Compound; Symmetry; Method; Energy of formation [eV/atom]
SrCoSb2S5; P21; r²SCAN; -0.74
Fe3InRh4; No. 229; r²SCAN; -0.26
MgPtSn2; Imm2; r²SCAN; -0.42
Ca3Sb4Y2; No. 146; r²SCAN; -1.25
FeHf2Nb; No. 129; r²SCAN; -0.03
Fe2O5SiSr; No. 15; r2SCAN+U; -2.40
Cu2Hf2O5; No. 2; r²SCAN; -2.54
Cu4O4Zr; No. 13; r²SCAN; -1.47